First-principles data

- methylated a-SiO2 (SiOCH model) with 2.8 Si-CH3 and 1.4 OH per nm², bis(cyclopentadienyl)ruthenium adsorbed on a full inhibitor layer of bis(dimethylamino)dimethylsilane (bound by SiMe2(NMe2)2 + H* → SiC4H12N* + C2H7N; 0.7 per nm²), 1.45 nm² periodic slab model: transition-state theory on rev-vdW-DF2//r2SCAN+rVV10 (remark: not checked against measurements; one patch of a glass that a learned potential made; the slab may have a lower form; with estimated vibrations) Arrhenius activation energy for molecular desorption (250 °C) 0.46 eV, log10 of the molecular desorption rate constant in s⁻¹ at 150 °C 10.8, log10 of the molecular desorption rate constant in s⁻¹ at 250 °C 11.9, log10 of the molecular desorption rate constant in s⁻¹ at 350 °C 12.6